compound; space group; functional; remark; excess enthalpy over a mechanical mixture of Pm-3m CrIr3 and Pm-3m CrCo3 [meV/atom]
orthorhombic Cr2Co3Ir3; Fmmm; MACE-MPA-0 (machine-learned potential); doubtful: the cell and its end members may not have kept one structure; 11.66
tetragonal CrCoIr2; P4/mmm; MACE-MPA-0 (machine-learned potential); doubtful: the cell and its end members may not have kept one structure; 4.389